Ti5Ir in C2/m / PET-OMAD-S (machine-learned potential) / volume 15.7 Å³ per atom